DFT results

With r2SCAN meta-GGA, we obtain for TiTa2N3 (P6_3/mmc, no. 194) a compression modulus of 329 GPa.

With r2SCAN+rVV10, we obtain for Y2In12Sn10PTe23 (Imm2, no. 44) a compression modulus of 46 GPa.

Calculations on ScTi2TaN4 (I4/mmm, no. 139) with r2SCAN meta-GGA yield a compression modulus of 290 GPa.

With r2SCAN meta-GGA, we obtain for CaLa2Ga6 (P6/mmm) a compression modulus of 66 GPa.